Calculated properties

gaseous Mo(NtBu)2Cl, name: bis(tert-butylimido)chloromolybdenum / G0W0@ωB97X-D3(BJ)//ωB97X-D3(BJ) (remark: not checked against measurements) / electron binding energy of occupied level 1, numbered downward from the highest with degenerate levels taken together: 8.1 eV / electron binding energy of occupied level 2, numbered downward from the highest with degenerate levels taken together: 8.9 eV / electron binding energy of occupied level 3, numbered downward from the highest with degenerate levels taken together: 9.7 eV / electron binding energy of occupied level 4, numbered downward from the highest with degenerate levels taken together: 10.0 eV / electron binding energy of occupied level 5, numbered downward from the highest with degenerate levels taken together: 10.5 eV / electron binding energy of occupied level 6, numbered downward from the highest with degenerate levels taken together: 11.3 eV
hydroxyl-terminated beta-Ga2O3 (010) surface carrying 5.8 OH/nm² at terminal sites and 5.8 OH/nm² at bridging sites, C atom (in C4H10GaO3; bonded to 2 H, C and Ga; C-C 1.51 Å, C-Ga 1.98 Å) of the adsorbed product of the step O-GaEt2* + O3 → O-GaEt(CH2CH2-OOOH)* (earlier: GaEt3 binds at O-H and loses Et as C2H6), coverage 0.73 per nm² / PBEsol ΔSCF on r2SCAN+rVV10 geometries (remark: its lab check passed, but had no case like this; the product may have lower forms) / BE(C 1s) relative to E_vac of the surface prior to adsorption (single-line experimental calibration): 289.17 eV
titanium diboride in P6/mmm, diffusion of interstitial C, in the fastest direction, within the (001) plane / r2SCAN + harmonic transition-state theory (remark: not checked against measurements; one hop wasn't confirmed by a DFT saddle, so a barrier may be higher; most of the impurity would be trapped at vacancies, so a measured diffusivity would be lower; reaching this path from the most stable site may cost more) / log10 diffusivity (m²/s, T = 100 °C): -9.1 / log10 diffusivity (m²/s, T = 400 °C): -8.4 / log10 diffusivity (m²/s, T = 800 °C): -8.1 / diffusion Ea (local Arrhenius slope, 400 °C): 0.10 eV / log10 D0 (D0 in m²/s, T = 400 °C): -7.6
amorphous InGaZnO4 capped with amorphous SiO2 (model no. 2), Si atom (bonded to 4 O at 1.60 to 1.64 Å; 3.4 Å from the defect's centre; 1.2 Å into the amorphous SiO2 from the interface) at an O vacancy (charge 0; 2.9 Å into the amorphous SiO2 from the interface) in a stack / HSE06 ΔSCF (remark: atoms' shifts narrowly missed their lab check; one small model of the interface; includes a wider rearrangement of the stack; atoms move off their sites; the carrier is trapped on other atoms nearby; the frozen core made Si's shifts 12% too large in test molecules) / ΔBE (Si 2p, same atom, with defect minus without): -0.62 eV
protonolysis reaction W(OH)3Br2(g) + H2O(g) → W(OH)4Br(g) + HBr(g) / ωB97X-D3(BJ) / transition-state entropy at 298 K and 1 bar (relative to the separated reactants, doublet path, step 2 of 2): -157.9 J/(mol K) / zero-point contribution to the transition-state enthalpy (relative to the separated reactants, doublet path, step 2 of 2): -2.5 kJ/mol
hafnium diboride in P6/mmm, Co replacing Hf / RPBE on r2SCAN geometries (remark: not checked against measurements; may not be converged with the cell's size) / solution energy of Co relative to bulk Co and bulk Hf: 4.24 eV
amorphous In-Ga-Zn oxide (In:Ga:Zn = 5:1:6), Ga atom (with a share of the trapped electrons; neighbours O at 1.91, 1.92 and 2.02 Å; nearest metal Zn at 2.54 Å; 1.55 Å from the defect) at an O vacancy with one H 2.7 Å away (charge -1; as H on metal; the missing O was bonded to 1 In, 1 Ga and 1 Zn; the metals nearest to the vacant site are Ga at 1.6 Å, Zn at 1.7 Å, In at 2.3 Å, Zn at 3.2 Å and Zn at 3.7 Å) / r2SCAN ΔSCF (remark: not checked against measurements; a learned potential made the glass; it may ionize in a larger cell; metals trap two of the electrons, and in HSE06 such forms are almost never as stable as charge +1; without the cell's charged background, about 0.2 eV higher per unit of positive charge) / Ga 2p BE shift vs. mean Ga BE of the defect-free film: -0.53 eV
gaseous Rh(acac), name: (acetylacetonato)rhodium / G0W0@ωB97X-D3(BJ)//ωB97X-D3(BJ) (remark: not checked against measurements; a ground state's spin is unsure; spin-contaminated) / electron binding energy of occupied level 1, numbered downward from the highest with degenerate levels taken together: 7.3 eV / electron binding energy of occupied level 2, numbered downward from the highest with degenerate levels taken together: 7.6 eV / electron binding energy of occupied level 3, numbered downward from the highest with degenerate levels taken together: 8.3 eV / electron binding energy of occupied level 4, numbered downward from the highest with degenerate levels taken together: 8.9 eV / electron binding energy of occupied level 5, numbered downward from the highest with degenerate levels taken together: 10.6 eV / electron binding energy of occupied level 6, numbered downward from the highest with degenerate levels taken together: 11.1 eV
In-Ga-Zn oxide (amorphous, 1:3:2 metal atomic ratio), O atom (of a hydroxyl; neighbours Zn at 1.95 Å (which has 5 O), In at 2.10 Å (6 O); H at 0.983 Å; 0.98 Å from the defect) at interstitial H (charge +1; as a hydroxyl; nearest metals Zn at 2.3 Å, In at 2.6 Å, Ga at 2.8 Å, Zn at 2.9 Å and Ga at 2.9 Å) / LAK ΔSCF on r2SCAN geometries (remark: a learned potential made the glass; includes a lasting rearrangement of the glass; without the cell's charged background, about 0.2 eV higher per unit of positive charge) / O 1s BE shift vs. mean O BE of the defect-free film: 0.73 eV
gaseous MgCl(NEtMe), name: chloro(ethylmethylamido)magnesium / B2GP-PLYP-D3(BJ)//ωB97X-D3(BJ) (remark: not checked against measurements) / IE_v: 7.73 eV / adiabatic ionisation energy: 7.47 eV / EA_ad: 0.65 eV / anion vertical electron detachment energy (VEDE): 1.48 eV
gaseous SeMe(SiH3), name: methyl(silyl)selenium / binary-encounter-Bethe (BEB) theory on G0W0 levels//ωB97X-D3(BJ) (remark: not checked against measurements) / total electron impact ionisation cross-section at 70 eV: 12.4 Å² / total electron impact ionisation cross-section at 100 eV: 11.5 Å² / total electron impact ionisation cross-section at 200 eV: 8.55 Å² / total electron impact ionisation cross-section at 500 eV: 4.75 Å² / total electron impact ionisation cross-section at 1000 eV: 2.82 Å²
nitrogen-vacancy–hydrogen complex near the interface of SiO2-capped polar GaN, 1.3 Å into the GaN from interface 1, the Ga face, (0001), of GaN against SiO2 / TASK (remark: one site in one model; the passivant doesn't stay bonded at the defect; includes a wider rearrangement of the stack; its depth differs with its charge; the same calculation in HSE06 missed its lab check) / thermodynamic charge-state transition energy (+4/+2) from the valence band top of GaN: 0.78 eV
In-Ga-Zn oxide (amorphous, 2:1:2 metal atomic ratio), O atom (bonded to 3 In and 1 Zn; 3.98 Å from the defect) at interstitial H (charge -1; as a hydroxyl; nearest metals Zn at 2.6 Å, In at 2.6 Å, In at 2.9 Å, In at 2.9 Å and In at 3.0 Å) / DFT (r2SCAN) (remark: not checked against measurements; a learned potential made the glass; it may ionize in a larger cell; metals trap two of the electrons, and in HSE06 such forms are almost never as stable as charge +1; without the cell's charged background, about 0.2 eV higher per unit of positive charge; with the core hole its sign may differ) / initial-state O 1s core-level shift (CLS) from the mean O binding energy in the defect-free film: 0.13 eV / change in the atom's initial-state O 1s binding energy on introducing the defect: 0.02 eV
ordered Hf0.5Zr0.5O2 in Pc, H at an interstitial site adjacent to Al replacing Hf, polar orthorhombic phase, Hf and Zr in alternate (001) planes, charge -1, spin 1/2, about C1 symmetry, nucleus: Zr with 7 O at 2.07 to 2.25 Å, 3.54 Å from the atom with the most spin / hybrid DFT (HSE06) (remark: hardly checked against measurements for such a metal; this charge is never the stable one; much of the isotropic part may be the PAW potential's error; the isotropic part is numerically unsure by about 3 MHz; the orbital term is left out, and may be large; the isotropic part lacks core polarization) / ⁹¹Zr Fermi contact term A_iso: -14.5 MHz
non-crystalline Ga-Zn oxide of metal composition Ga:Zn = 1:1, O atom (of a hydroxyl; neighbours Ga at 1.93 Å (which has 5 O), Zn at 1.98 Å (4 O), Zn at 2.31 Å (5 O); H at 0.972 Å; 0.97 Å from the defect) at interstitial H (charge -1; as a hydroxyl; nearest metals Zn at 2.4 Å, Ga at 2.4 Å, Zn at 2.4 Å, Zn at 2.6 Å and Ga at 3.2 Å) / DFT (r2SCAN) (remark: such values missed their lab check; a learned potential made the glass; metals trap two of the electrons; includes a lasting rearrangement of the glass) / oxygen-17 quadrupolar coupling C_Q: -6.55 MHz / quadrupole asymmetry parameter η: 0.30
non-crystalline In-Zn oxide of metal composition In:Zn = 5:1, O atom (bonded to 4 In; 3.35 Å from the defect) at an O vacancy (charge +2; the missing O was bonded to 3 In; nearest metals In at 2.5 Å, In at 2.6 Å, In at 2.6 Å, In at 3.4 Å and In at 3.4 Å) / DFT (r2SCAN) (remark: such values missed their lab check; a learned potential made the glass) / oxygen-17 quadrupolar coupling C_Q: -2.82 MHz / quadrupole asymmetry parameter η: 0.25